Calculated properties

crystal  space group  experimental value  functional  result
Pd2SnSi  P21/m, No. 11  -  r2SCAN meta-GGA  single-crystal elastic constant C44 37.9 GPa; single-crystal elastic constant C55 84.6 GPa; single-crystal elastic constant C66 75.4 GPa; single-crystal elastic constant C15 13.4 GPa; single-crystal elastic constant C25 1.4 GPa; single-crystal elastic constant C35 -18.6 GPa
Ca2Pd3CuSi4  P-4m2  -  r2SCAN meta-GGA  per-atom electron population of the occupied Pd(4d) states 9.3; mean energy of the filled palladium 4d states measured from the Fermi level -4.21 eV; per-atom electron population of the occupied Cu(3d) states 9.7; mean energy of the filled copper 3d states measured from the Fermi level -3.51 eV; per-atom electron population of the occupied Si(3p) states 3.1; mean energy of the filled silicon 3p states measured from the Fermi level -3.30 eV
SrMgAg2Sn2  P-3m1, No. 164  -  r2SCAN meta-GGA  unscreened plasma energy of the conduction electrons 4.66 eV; smallest principal Drude plasma energy ħω_p 4.10 eV; lowest volume plasmon energy Ep 11.23 eV; total solar absorptance of an opaque surface 46 %; visible light transmittance of a 10 nm film 37 %; spectral extent of optical hyperbolicity 0.00 eV
YZrAg6  Pmm2, No. 25  -  r2SCAN meta-GGA  ρλ product along the least favorable axis 26.2 ×10⁻¹⁶ Ω m²
Zr3AgN  Pm-3m  -  r2SCAN meta-GGA  reflectance (λ = 450 nm) 51 %; reflectance (λ = 550 nm) 50 %; reflectance (λ = 633 nm) 50 %; reflectance (λ = 650 nm) 51 %
LaAgMo2O8  P-3m1, No. 164  -  r2SCAN meta-GGA  mn* parallel to the (001) plane 4.0 mₑ; electron effective mass along the c axis 6.3 mₑ
La2Ir4GeP3  P-4m2  -  r2SCAN meta-GGA  interband ε2 at 3 eV 14; interband ε2 at 5 eV 9.3
Na4TiO4  P-1, No. 2  -  r2SCAN meta-GGA  single-crystal elastic constant C44 25.0 GPa; single-crystal elastic constant C55 28.5 GPa; single-crystal elastic constant C66 31.5 GPa; single-crystal elastic constant C14 1.8 GPa; single-crystal elastic constant C15 7.8 GPa; single-crystal elastic constant C16 -2.3 GPa
CoPt2Cu  P4/mmm, No. 123  -  r2SCAN meta-GGA  logarithmic derivative of the magnetic moment with respect to volume 0.22; inverse volume compressibility 220 GPa
Ba3Sr13  Amm2, No. 38  -  r2SCAN meta-GGA  mean Ba Bader volume 54.4 Å3; mean Sr Bader volume 58.0 Å3
scheelite-type SrMoO4  I41/a  bulk modulus 73 GPa  r2SCAN meta-GGA  bulk modulus 73 GPa
TaNiRhIr  Pmmm, No. 47  -  r2SCAN meta-GGA  per-atom electron population of the occupied Ir(5d) states 8.0; mean energy of the filled iridium 5d states measured from the Fermi level -3.51 eV